{"formula": "Nb₃TaVN₅", "sg": "Cm, #8", "xc": "DFT-PBEsol", "formation enthalpy [eV per atom]": -1.32}